Simulation summary

K3Ce2HoS6 in C2/m | r²SCAN+rVV10 shifted to the HSE06 gap (remark: 4f levels left out) | onset of direct absorption at 1 per μm: 3.08 eV | calculated onset above band gap: 0.06 eV | onset of direct absorption at 10 per μm: 5.44 eV | direct absorption at 589 nm: 0.00 per μm | efficiency of an ideal solar cell 0.5 μm thick by direct absorption: 3.1 %
K2VBr2F4 in Fmmm | HSE06 | sizes of the largest moments within atomic spheres (V): 0.78 μB
Mn(BF4)2 in Pnma | r²SCAN+U shifted to the HSE06 gap | refractive index at long wavelengths: 1.38 | electronic permittivity: 1.91 | refractive index at 589 nm: 1.38 | birefringence at long wavelengths: 0.002 | birefringence at 589 nm: 0.003 | Abbe number: 130
tetragonal Au₃CuSn₄Sr₂ in No. 115 | r2SCAN | absorption of a small sphere in water (400 to 700 nm): 20 μm²/μm³ | absorption of a small sphere in water (700 to 1350 nm): 7.0 μm²/μm³